## scission of surface-bound CCCHCHCC into surface-bound CHCHCC and C2 on Mo(111)
harmonic transition-state theory on rev-vdW-DF2 results
remark: this method missed its lab check on barriers
log10 of the forward rate constant in s⁻¹ (200 °C): 0.2
log10 of the forward rate constant in s⁻¹ (300 °C): 2.4
log10 of the forward rate constant in s⁻¹ (400 °C): 4.1
log10 of the backward rate constant in s⁻¹ (300 °C, per site at unit coverages): 1.5

## reaction Co(tmeda)Cl2* → CoCl2* + tmeda* on Al/Co-terminated CoAl(110), tmeda: tetramethylethylenediamine
harmonic transition-state theory on optB88-vdW//rev-vdW-DF2 results
remark: the same calculation in rev-vdW-DF2 missed its lab check on barriers; only an estimate, as no saddle converged
log10 of the forward rate constant in s⁻¹ (200 °C): 6.5
log10 of the forward rate constant in s⁻¹ (300 °C): 7.8
log10 of the forward rate constant in s⁻¹ (400 °C): 8.7
log10 of the backward rate constant in s⁻¹ (300 °C, per site at unit coverages): 5.8
log10 of the reaction probability per collision from the gas (300 °C): 0.0

## dissociation of adsorbed CH2CCHC into adsorbed CHCCHC and H on Ru(10-15)
harmonic transition-state theory on r2SCAN+rVV10//rev-vdW-DF2 results
remark: the same calculation in rev-vdW-DF2 missed its lab check on barriers
log10 of the forward rate constant in s⁻¹ (200 °C): 5.7
log10 of the forward rate constant in s⁻¹ (300 °C): 7.0
log10 of the forward rate constant in s⁻¹ (400 °C): 7.9
log10 of the backward rate constant in s⁻¹ (300 °C, per site at unit coverages): 5.0

## MoO2(NH2)Cl2* + H* → MoO2(NH2)Cl* + HCl* on the Mo/N-terminated β-Mo2N(001) surface
harmonic transition-state theory on r2SCAN+rVV10//rev-vdW-DF2 results
remark: the same calculation in rev-vdW-DF2 missed its lab check on barriers; close to its periodic image, so may depend on the cell's size; only an estimate, as no saddle converged
log10 of the forward rate constant in s⁻¹ (200 °C, per site at unit coverages): -4.8
log10 of the forward rate constant in s⁻¹ (300 °C, per site at unit coverages): -1.4
log10 of the forward rate constant in s⁻¹ (400 °C, per site at unit coverages): 0.9
log10 of the backward rate constant in s⁻¹ (300 °C, per site at unit coverages): 5.9

## the reaction HCO* → CH* + O* on Al/Sc-terminated Al3Sc(111)
harmonic transition-state theory on RPBE//rev-vdW-DF2 results
log10 of the forward rate constant in s⁻¹ (200 °C): 10.4
log10 of the forward rate constant in s⁻¹ (300 °C): 10.9
log10 of the forward rate constant in s⁻¹ (400 °C): 11.3
log10 of the backward rate constant in s⁻¹ (300 °C, per site at unit coverages): -4.5

## the reaction CF* → C* + F* on Rh(211)
harmonic transition-state theory on RPBE//rev-vdW-DF2 results
log10 of the forward rate constant in s⁻¹ (200 °C): 3.9
log10 of the forward rate constant in s⁻¹ (300 °C): 5.5
log10 of the forward rate constant in s⁻¹ (400 °C): 6.7
log10 of the backward rate constant in s⁻¹ (300 °C, per site at unit coverages): 1.0

## AlClI3* → AlI3* + Cl* on Al/Ir-terminated IrAl(110)
harmonic transition-state theory on rev-vdW-DF2 results
remark: this method missed its lab check on barriers; a bond is so stretched that an adsorbate may be little more than its pieces; the path may rise further; the barrier may be far too high, as the path may not begin at the reactant's lowest pose; only an estimate, as no saddle converged
log10 of the forward rate constant in s⁻¹ (200 °C): -3.0
log10 of the forward rate constant in s⁻¹ (300 °C): -0.4
log10 of the forward rate constant in s⁻¹ (400 °C): 1.5

## reaction Ir(Cp)* + H* → Ir* + CpH* on Si-terminated IrSi(011) (axes b < a < c)
harmonic transition-state theory on r2SCAN+rVV10//rev-vdW-DF2 results
remark: the same calculation in rev-vdW-DF2 missed its lab check on barriers; only an estimate, as no saddle converged
log10 of the forward rate constant in s⁻¹ (200 °C, per site at unit coverages): -18.3
log10 of the forward rate constant in s⁻¹ (300 °C, per site at unit coverages): -13.1
log10 of the forward rate constant in s⁻¹ (400 °C, per site at unit coverages): -9.5
log10 of the backward rate constant in s⁻¹ (300 °C, per site at unit coverages): 0.5

## the reaction SiN(CH3)2* → N(CH3)2* + Si* on Co/Si-terminated CoSi(100)
harmonic transition-state theory on r2SCAN+rVV10//rev-vdW-DF2 results
remark: the same calculation in rev-vdW-DF2 missed its lab check on barriers; no saddle was found on the path; the slab's lower magnetic state isn't used
log10 of the forward rate constant in s⁻¹ (200 °C): 11.4
log10 of the forward rate constant in s⁻¹ (300 °C): 12.0
log10 of the forward rate constant in s⁻¹ (400 °C): 12.4
log10 of the backward rate constant in s⁻¹ (300 °C, per site at unit coverages): 9.7

## reaction Ni(CH3CH(CH2)NC(CH3)NCH(CH3)CH3)(iPr-amd)* → Ni(iPr-amd)* + CH3CH(CH2)NC(CH3)NCH(CH3)CH3* on Al/Ni-terminated NiAl(110), iPr-amd: N,N'-diisopropylacetamidinate
harmonic transition-state theory on r2SCAN+rVV10//rev-vdW-DF2 results
remark: the same calculation in rev-vdW-DF2 missed its lab check on barriers
log10 of the forward rate constant in s⁻¹ (200 °C): 10.1
log10 of the forward rate constant in s⁻¹ (300 °C): 10.6
log10 of the forward rate constant in s⁻¹ (400 °C): 11.0
log10 of the backward rate constant in s⁻¹ (300 °C, per site at unit coverages): 7.9

## dissociation of adsorbed NBN into adsorbed BN and N on Ir(111)
harmonic transition-state theory on RPBE//rev-vdW-DF2 results
log10 of the forward rate constant in s⁻¹ (200 °C): 2.7
log10 of the forward rate constant in s⁻¹ (300 °C): 4.5
log10 of the forward rate constant in s⁻¹ (400 °C): 5.7
log10 of the backward rate constant in s⁻¹ (300 °C, per site at unit coverages): 1.2

## reaction MoCl* + H* → Mo* + HCl* on Si-terminated hexagonal MoSi2(10-11)
harmonic transition-state theory on optB88-vdW//rev-vdW-DF2 results
remark: the same calculation in rev-vdW-DF2 missed its lab check on barriers; the saddle is mainly another motion than the bond's breaking
log10 of the forward rate constant in s⁻¹ (200 °C, per site at unit coverages): -11.3
log10 of the forward rate constant in s⁻¹ (300 °C, per site at unit coverages): -6.8
log10 of the forward rate constant in s⁻¹ (400 °C, per site at unit coverages): -3.6
log10 of the backward rate constant in s⁻¹ (300 °C, per site at unit coverages): 11.2

## the reaction TiBr4* + Si* → TiBr3* + SiBr* on Si/Ti-terminated C54-TiSi2(131) (axes a < b < c)
harmonic transition-state theory on rev-vdW-DF2 results
remark: this method missed its lab check on barriers
log10 of the forward rate constant in s⁻¹ (200 °C, per site at unit coverages): 1.6
log10 of the forward rate constant in s⁻¹ (300 °C, per site at unit coverages): 3.5
log10 of the forward rate constant in s⁻¹ (400 °C, per site at unit coverages): 4.9
log10 of the backward rate constant in s⁻¹ (300 °C, per site at unit coverages): 7.5

## breakup of surface-bound Ti(CH3CH(CH2)CH3)Cl3 into TiCl3 and CH3CH(CH2)CH3 adsorbates on aluminum-terminated gamma-TiAl(110)
harmonic transition-state theory on optB88-vdW//rev-vdW-DF2 results
remark: the same calculation in rev-vdW-DF2 missed its lab check on barriers
log10 of the forward rate constant in s⁻¹ (200 °C): 7.4
log10 of the forward rate constant in s⁻¹ (300 °C): 8.5
log10 of the forward rate constant in s⁻¹ (400 °C): 9.3
log10 of the backward rate constant in s⁻¹ (300 °C, per site at unit coverages): 9.7

## reaction SiFI* → SiI* + F* on Si-terminated ZrSi2(021) (axes c < a < b)
harmonic transition-state theory on rev-vdW-DF2 results
remark: this method missed its lab check on barriers
log10 of the forward rate constant in s⁻¹ (200 °C): 6.8
log10 of the forward rate constant in s⁻¹ (300 °C): 7.9
log10 of the forward rate constant in s⁻¹ (400 °C): 8.6
log10 of the backward rate constant in s⁻¹ (300 °C, per site at unit coverages): 4.6

## the reaction Ti(CH3CH(CH3)O)(CH3C(CH3)O)* → Ti(CH3CH(CH3)O)* + CH3C(CH3)O* on Al-terminated Al3Ti(110)
harmonic transition-state theory on RPBE//rev-vdW-DF2 results
remark: the program warned about an electronic state; the saddle has no imaginary mode on a rigid slab
log10 of the forward rate constant in s⁻¹ (200 °C): -0.8
log10 of the forward rate constant in s⁻¹ (300 °C): 1.6
log10 of the forward rate constant in s⁻¹ (400 °C): 3.3

## SiClN(CH3)2* dissociation to SiN(CH3)2* + Cl* over the Ru/Si-terminated CsCl-type RuSi(110) slab
harmonic transition-state theory on optB88-vdW//rev-vdW-DF2 results
remark: the same calculation in rev-vdW-DF2 missed its lab check on barriers
log10 of the forward rate constant in s⁻¹ (200 °C): 5.5
log10 of the forward rate constant in s⁻¹ (300 °C): 7.1
log10 of the forward rate constant in s⁻¹ (400 °C): 8.2
log10 of the backward rate constant in s⁻¹ (300 °C, per site at unit coverages): 11.0

## reaction Rh(Me-amd)* + H* → Rh* + HMe-amd* on Al/Rh-terminated RhAl(110), HMe-amd: N,N'-dimethylacetamidine, Me-amd: N,N'-dimethylacetamidinate
harmonic transition-state theory on RPBE//rev-vdW-DF2 results
remark: the saddle is only one stage's, and another may be higher; a lower path, on which other bonds change too, may exist; DFT didn't follow the whole path
log10 of the forward rate constant in s⁻¹ (200 °C, per site at unit coverages): 0.6
log10 of the forward rate constant in s⁻¹ (300 °C, per site at unit coverages): 2.9
log10 of the forward rate constant in s⁻¹ (400 °C, per site at unit coverages): 4.5
log10 of the backward rate constant in s⁻¹ (300 °C, per site at unit coverages): 9.7

## reaction TaNCl* + H* → TaN* + HCl* on N-terminated ε-TaN(10-11)
harmonic transition-state theory on optB88-vdW//rev-vdW-DF2 results
remark: the same calculation in rev-vdW-DF2 missed its lab check on barriers; only an estimate, as no saddle converged; a reactant or product has no intact minimum
log10 of the forward rate constant in s⁻¹ (200 °C, per site at unit coverages): -24.9
log10 of the forward rate constant in s⁻¹ (300 °C, per site at unit coverages): -18.2
log10 of the forward rate constant in s⁻¹ (400 °C, per site at unit coverages): -13.6

## reaction (Cp)* → cyclo[CCHCHCHCH]* + H* on Ni/Si-terminated NiSi(111) precovered with 13.0 Si per nm², surface cell area 1.16 nm²
harmonic transition-state theory on r2SCAN+rVV10//rev-vdW-DF2 results
remark: the same calculation in rev-vdW-DF2 missed its lab check on clean surfaces' barriers
log10 of the forward rate constant in s⁻¹ (200 °C): -0.4
log10 of the forward rate constant in s⁻¹ (300 °C): 2.4
log10 of the forward rate constant in s⁻¹ (400 °C): 4.3
log10 of the backward rate constant in s⁻¹ (300 °C, per site at unit coverages): 0.7

## reaction Si2* → 2 Si* on Si-terminated tetragonal WSi2(112)
harmonic transition-state theory on optB88-vdW//rev-vdW-DF2 results
remark: the same calculation in rev-vdW-DF2 missed its lab check on barriers; the surface itself rearranges; the saddle has no imaginary mode on a rigid slab
log10 of the forward rate constant in s⁻¹ (200 °C): 9.7
log10 of the forward rate constant in s⁻¹ (300 °C): 10.3
log10 of the forward rate constant in s⁻¹ (400 °C): 10.7

## the reaction AlH(N(CH3)2)2* → Al(N(CH3)2)2* + H* on Al-terminated RuAl(100)
harmonic transition-state theory on RPBE//rev-vdW-DF2 results
log10 of the forward rate constant in s⁻¹ (200 °C): 2.1
log10 of the forward rate constant in s⁻¹ (300 °C): 4.1
log10 of the forward rate constant in s⁻¹ (400 °C): 5.6
log10 of the backward rate constant in s⁻¹ (300 °C, per site at unit coverages): 10.9
log10 of the reaction probability per collision from the gas (300 °C): -0.1

## the reaction NbH3(cyclo[CCHCHCHCH])(Cp)* → NbH3(Cp)* + cyclo[CCHCHCHCH]* on Si-terminated NbSi2(10-12)
harmonic transition-state theory on optB88-vdW//rev-vdW-DF2 results
remark: the same calculation in rev-vdW-DF2 missed its lab check on barriers
log10 of the forward rate constant in s⁻¹ (200 °C): 2.1
log10 of the forward rate constant in s⁻¹ (300 °C): 4.2
log10 of the forward rate constant in s⁻¹ (400 °C): 5.7

## dissociation of adsorbed OOH into adsorbed OH and O on Cu(111)
harmonic transition-state theory on r2SCAN+rVV10//rev-vdW-DF2 results
remark: the same calculation in rev-vdW-DF2 missed its lab check on barriers
log10 of the forward rate constant in s⁻¹ (200 °C): 12.8
log10 of the forward rate constant in s⁻¹ (300 °C): 12.8
log10 of the forward rate constant in s⁻¹ (400 °C): 12.8
log10 of the backward rate constant in s⁻¹ (300 °C, per site at unit coverages): -12.6

## the reaction NH2* + O* → NH* + OH* on Si-terminated NiSi2(111)
harmonic transition-state theory on r2SCAN+rVV10//rev-vdW-DF2 results
remark: the same calculation in rev-vdW-DF2 missed its lab check on barriers
log10 of the forward rate constant in s⁻¹ (200 °C, per site at unit coverages): 9.5
log10 of the forward rate constant in s⁻¹ (300 °C, per site at unit coverages): 9.7
log10 of the forward rate constant in s⁻¹ (400 °C, per site at unit coverages): 9.9
log10 of the backward rate constant in s⁻¹ (300 °C, per site at unit coverages): 12.4